the reaction CO2* → CO* + O* on Mo(111) / r²SCAN+rVV10//rev-vdW-DF2 (remark: not checked against measurements) / ΔE_r (each adsorbed species calculated separately): -0.58 eV
clean Ru(0001), reaction [C4H9N]H* + HfCp(NMe2)3 → [C4H9N]Hf(C5H5)(NMe2)2* + HNMe2 (HfCp(NMe2)3 = (cyclopentadienyl)tris(dimethylamido)hafnium) at a full inhibitor layer of butylamine (bound by BuNH2 → C4H10N* + ½ H2; 2.5 per nm²), 1.57 nm² cell / rev-vdW-DF2//r²SCAN+rVV10 (remark: not checked against measurements; the separated products may be too high) / reaction energy from the separated reactants to the separated products: 0.40 eV
amorphous SiO2 with 4.1 OH/nm², reaction [C2H3O2]* + MoO2Cl2 → Cl* + [C2H3O2]MoO2Cl at a full inhibitor layer of acetic acid (bound by AcOH + OH* → C2H3O2* + H2O; 3.4 per nm²), 1.45 nm² cell / optB88-vdW//r²SCAN+rVV10 (remark: not checked against measurements; one patch of a glass that a learned potential made; the by-product is still bonded; the slab has a lower form) / ΔE_rxn from separated reactants to the byproduct-bound intermediate: 0.23 eV
the reaction BH3* → BH2* + H* on Rh(111) precovered with 1.3 acac per nm², 1.57 nm² cell, acac: acetylacetonate / RPBE//rev-vdW-DF2 (remark: not checked against measurements; a bond is so stretched that an adsorbate may be little more than its pieces) / ΔE_r (each adsorbed species calculated separately): -0.16 eV